* Cl8Li3NaZn2 (R-3m, no. 166): r2SCAN+rVV10 mean atomic volume 20 Å3/atom
* MoO3 (P31c): DFT (r2SCAN) electronic dielectric constant 4.80, lowest zone-center optical phonon frequency 59 cm^-1, max. Gamma-point phonon frequency (incl. LO/TO splitting) 1013 cm^-1, average frequency ω_avg of the polar lattice vibrations 151 cm^-1; vs observed: MoO3 (Pnma): electronic permittivity 5.7
* LaTh (P4/mmm, no. 123): DFT (r2SCAN) heat of formation 0.1 eV/atom
* AgHg3Pd2Ra3 (P-62m, no. 189): DFT (r2SCAN) calculated bandgap 0.0 eV